First-principles data

| crystal | symmetry | case | theory | remark | result |
|---|---|---|---|---|---|
| O adatom on freestanding monolayer 1T-ZrS2 | - | - | dielectric-dependent range-separated hybrid r²SCAN | the same atoms are lower as another defect; one charge is never the lowest in HSE06 (negative U); such values missed their lab check | transition level above valence band (0/-1) 2.51 eV; transition level below conduction band (0/-1) 0.34 eV; transition level relative to the vacuum level (0/-1) -4.99 eV; transition level above valence band (-1/-2) 2.29 eV; transition level below conduction band (-1/-2) 0.57 eV; transition level relative to the vacuum level (-1/-2) -5.22 eV |
| hydroxylated α-cristobalite SiO2(101) (single silanols, 4.9 OH/nm²) | - | surface O atom (bonded to Si, and to Ni of the adsorbate; 0.2 Å below the adsorbate-free surface's top heavy atom) beside the adsorbed product of the step O-H* + Ni(acac)2 → O-Ni(acac)* + Hacac, adsorbed at a surface density of 0.61 × 10¹⁴ per cm² | HSE06 ΔSCF on r²SCAN+rVV10 geometries | its lab check passed, but had no case like this; the product may have lower forms | core-level O 1s binding energy (from the vacuum level of the adsorbate-free surface, calibrated to one measured line) 535.95 eV; core-level O 1s binding-energy shift (relative to the substrate's own line) -2.00 eV |
| zinc-blende GaP | F-43m | As on Ga's site, charge -1, spin 1/2, about C3v symmetry, nucleus: P with 4 Ga at 2.36 Å, 5.91 Å from the atom with the most spin, mean of 6 alike | r²SCAN on HSE06 geometries | the isotropic part lacks core polarization | isotropic ³¹P hyperfine coupling a 21.8 MHz; axial ³¹P hyperfine coupling b (A∥ = a + 2b) 1.29 MHz |
| SiH(CH2)(CH3)2 + CHF3 abstraction channel of the gas-phase SiH(CH3)3 + CF3 reaction | - | - | ωB97M-V//ωB97X-D3(BJ) | - | reaction enthalpy at 298 K -21.0 kJ/mol; Gibbs energy of reaction at 100 °C and 1 bar -25.8 kJ/mol; Gibbs energy of reaction at 200 °C and 1 bar -26.9 kJ/mol; Gibbs energy of reaction at 300 °C and 1 bar -28.0 kJ/mol; Gibbs energy of reaction at 400 °C and 1 bar -29.0 kJ/mol |
| ligand-exchange pathway from TaH2F3 + AlH3 to TaH3F2 + AlH2F in the gas phase | - | - | collision-limit rate theory on r²SCAN-D4//ωB97X-D3(BJ) | not checked against measurements; no saddle was found, and the real rate may be far lower; the pair may be trapped as a complex | log10 of an upper bound on the rate constant in cm³ molecule⁻¹ s⁻¹ (100 °C, high-pressure limit) -9.4; log10 of an upper bound on the rate constant in cm³ molecule⁻¹ s⁻¹ (200 °C, high-pressure limit) -9.3; log10 of an upper bound on the rate constant in cm³ molecule⁻¹ s⁻¹ (300 °C, high-pressure limit) -9.3; log10 of an upper bound on the rate constant in cm³ molecule⁻¹ s⁻¹ (400 °C, high-pressure limit) -9.3 |
| a-In-Zn-O (cation ratio In:Zn = 2:1) | - | O atom (neighbours Zn at 1.97 Å (which has 4 O), Zn at 1.98 Å (4 O), In at 2.06 Å (4 O), In at 2.35 Å (6 O)), non-defective cell, melt-quench realization 5, spectrum broadened by 1 eV, photon energies calibrated using the experimental ZnO peak | LAK with a full core hole on r²SCAN geometries | such values missed their lab check; a learned potential made the glass | onset of the O K-edge absorption (where the cross-section reaches 0.25 Mb) 531.16 eV; centroid of the O K-edge absorption (over 528 to 548 eV) 538.56 eV; peak energy of the O K-edge absorption (1st of 2 peaks) 535.3 eV; peak energy of the O K-edge absorption (2nd of 2 peaks) 539.0 eV |
| a-In-Zn-O (cation ratio In:Zn = 1:3) | - | Zn atom (neighbours O at 1.90, 1.93 and 2.11 Å; H at 1.55 Å; nearest metal Zn at 2.55 Å; 1.55 Å from the defect) at an O vacancy with one H 3.5 Å away (charge -1; as H on metal; the missing O was bonded to 1 In and 3 Zn; the metals nearest to the vacant site are Zn at 1.5 Å, Zn at 2.0 Å, Zn at 2.1 Å, In at 2.1 Å and In at 3.5 Å) | DFT (r2SCAN) | not checked against measurements; a learned potential made the glass; it may ionize in a larger cell; metals trap two of the electrons, and in HSE06 such forms are almost never as stable as charge +1; without the cell's charged background, about 0.2 eV higher per unit of positive charge; with the core hole its sign may differ | initial-state Zn 1s binding-energy shift (relative to its element's mean in the defect-free film) 0.88 eV; initial-state Zn 1s binding-energy shift (relative to the same atom without the defect) 0.86 eV |
| the reaction RhF5* → RhF4* + F* on Si-terminated MnP-type RhSi(011) (axes b < a < c) precovered with 7.6 F per nm² | - | 1.58 nm² cell | harmonic transition-state theory on RPBE//rev-vdW-DF2 | the surface itself rearranges; an adsorbed state may be short-lived; the layer rearranges into a higher form than its reference, and a lower one may exist; the search may have missed a lower arrangement of the layer | log10 of the backward rate constant in s⁻¹ (300 °C, per site at unit coverages) -15.7 |
| α-In2Se3-structured AlGaSe2Te monolayer ordered Se-Al-Te-Ga-Se from its bottom face | - | relaxed from a polar start, tetrahedral metal below and octahedral metal above | HSE06 on r²SCAN+rVV10 geometries | not checked against measurements; the polar form is unstable; another form is lower than the polar one | theoretical band gap 0.48 eV |
| reaction Ru(Me-amd)2(CO)2(g) + SiH4(g) → Ru(s) + SiH3N(C(CH3)(NCH3))(CH3)(g) + CH3NHCHCH2(g) + CH2NH(g) + 2 CO(g) | - | Me-amd: N,N'-dimethylacetamidinate | rev-vdW-DF2 | this method missed its lab check, putting depositions too far uphill | reaction free energy with each gas at 1 bar (200 °C) 0.28 eV; reaction free energy with each gas at 1 bar (300 °C) -0.19 eV |
| HF2⁻ attack on Si(SiH3)3–Cl (molecular model of silicon after a halogen etch) in water with rupture of the Si–Cl bond | - | 1 M etchant, 6 more waters treated explicitly, associative channel | PBE0-D3(BJ)/SMD//B3LYP-D4 | this method missed its lab check; no saddle was found, so a constrained structure stands in for it | Gibbs energy of the first transition state relative to the separated reactants (Si-F forms and H transfer, 25 °C) 44.0 kJ/mol; Gibbs energy of the second transition state relative to the separated reactants (Si-Cl breaks, 25 °C) 4.3 kJ/mol |
| a-InGaZnO4 at a low density of 4.75 g/cm³ | - | O atom (bonded to 1 In, 1 Ga and 2 Zn; 3.07 Å from the defect) at an O vacancy holding one H (charge -1; as H on metal; the missing O was bonded to 3 In; nearest metals In at 1.7 Å, In at 1.7 Å, In at 2.2 Å, Zn at 3.1 Å and Zn at 3.3 Å) | DFT (r2SCAN) | not checked against measurements; a learned potential made the glass; it may ionize in a larger cell; metals trap two of the electrons, and in HSE06 such forms are almost never as stable as charge +1; without the cell's charged background, about 0.2 eV higher per unit of positive charge; with the core hole its sign may differ | initial-state O 1s binding-energy shift (relative to its element's mean in the defect-free film) 0.18 eV; initial-state O 1s binding-energy shift (relative to the same atom without the defect) -0.27 eV |